Simulation summary

According to r²SCAN+SOC, Cu1 Sr1 Zn3 in C2/c has a density of states within about 0.4 eV of the Fermi level of 0.488 states/eV per atom. At the PBEsol level, Cu2 Hf1 Sc3 in P4/mmm shows a density of states within about 0.4 eV of the Fermi level of 1.004 states/eV per atom. According to PBEsol, the neutral point defect Vac(Fe) (site 2 of 3) in Fe7 Ir1 in I4/mmm (32-site supercell) has a density of states within about 0.4 eV of the Fermi level of 0.977 states/eV per atom, a spin polarisation near the Fermi level of 15.01 %, a net spin moment of the cell of 66.61 μB and a largest spin moment on one atom of 2.546 μB. According to r²SCAN+SOC, Mg1 Pd4 Ti2 Zn1 in R-3m has a density of states within about 0.4 eV of the Fermi level of 0.772 states/eV per atom. According to PBEsol, Al3 Sr2 in Cmcm has a density of states within about 0.4 eV of the Fermi level of 0.607 states/eV per atom and a highest zone-centre vibration of the computed cell of 334.8 cm⁻¹. According to PBEsol, the neutral point defect Vac(In) in Ag1 In1 Ni4 in F-43m (24-site supercell) (remark: not the ground state; doubtful) has a density of states within about 0.4 eV of the Fermi level of 1.116 states/eV per atom. According to SG4, Ga2 In6 Sr1 in P4/mmm has a density of states within about 0.4 eV of the Fermi level of 0.438 states/eV per atom. At the r2SCAN level, a neutral Pd-on-Ag antisite (6-fold site) in Ba3Pd2Ag7 in C2/m (36-atom cell) shows a density of states within about 0.4 eV of the Fermi level of 0.444 states/eV per atom. According to r2SCAN, C2 Hf3 N1 in P-3m1 has a density of states within about 0.4 eV of the Fermi level of 0.144 states/eV per atom. At the PBEsol level, the neutral point defect Y(i) in Al2 Cu1 Y1 Zn1 in I4mm (25-site supercell) (remark: doubtful: the average over energy may be far from the value at the Fermi level itself, and can even change the other way) shows a density of states within about 0.4 eV of the Fermi level of 0.385 states/eV per atom. At the LAK level, Be15 Cu16 Fe1 in Fm-3m shows a density of states within about 0.4 eV of the Fermi level of 0.292 states/eV per atom, a spin polarisation near the Fermi level of -14.88 % and a largest spin moment on one atom of 2.963 μB. According to LDA, S2 Se6 Ta1 W3 in P3m1 has a density of states within about 0.4 eV of the Fermi level of 0.204 states/eV per atom. At the r²SCAN+D3(BJ) level, Pt4 S2 Se3 Te3 in P1 shows a density of states within about 0.4 eV of the Fermi level of 0.284 states/eV per atom. At the LDA level, the neutral point defect Vac(Sn) in Sn1 Zr2 in I4/mmm (27-site supercell) (remark: doubtful: the average over energy may be far from the value at the Fermi level itself, and can even change the other way) shows a density of states within about 0.4 eV of the Fermi level of 0.876 states/eV per atom. At the r2SCAN level, C1 Ge3 Si8 in Cm shows a density of states within about 0.4 eV of the Fermi level of 0.056 states/eV per atom. According to r²SCAN+rVV10, the neutral point defect Mn(Ni) in Ge1 Mn2 Ni1 in P4/mmm (32-site supercell) has a density of states within about 0.4 eV of the Fermi level of 0.689 states/eV per atom, a spin polarisation near the Fermi level of -21.67 %, a net spin moment of the cell of 62.62 μB and a largest spin moment on one atom of 3.661 μB.